formula & space group & theory & calculated band gap [eV] \\
\hline
GeIn$_2$Te & I-42d & DFT-HSE06 & 0.40 \\